{"formula": "Pt₃V₂S₃Se₇", "sg": "No. 156", "xc": "r2SCAN+D3(BJ)", "enthalpy of formation [eV/atom]": -0.61}